rev-vdW-DF2 predicts that CH3CH2O on acac-precovered Mo(110) (2.3 acac/nm²) (1.75 nm² cell, acac: acetylacetonate) (remark: the layer has a lower arrangement that the search missed) has a minimum adsorbate–surface O–Mo distance of 2.11 Å, an adsorbate C–H bond length of 1.10 Å, a C–C bond length in the adsorbate of 1.51 Å and an adsorbate C–O bond length of 1.45 Å.